r²SCAN on r²SCAN+rVV10 geometries run on bare Ge(100) slab with p(2×2) dimer buckling, surface Ge atom (bonded to 3 Ge, and to Si of the adsorbate; 0.5 Å below the adsorbate-free surface's top heavy atom) beside reacted SiCl4 (split into Cl3Si (on Ge) and Cl (on Ge)), adsorbed at a surface density of 0.78 × 10¹⁴ per cm² (remark: other products may be lower) finished: Bader charge of Ge (ground state) = -0.06 e, Bader charge of Ge (with the core hole, counting its charge) = -0.56 e
r2SCAN run on zinc-blende Si0.5Ge0.5, H_i-H_i, an ordered alloy, charge 0, atom: Ge with 4 Si at 2.39 to 2.40 Å, 4.8 Å from the defect finished: Bader charge of Ge (ground state) = -0.37 e, change in the Bader charge of Ge (from the perfect crystal) = -0.02 e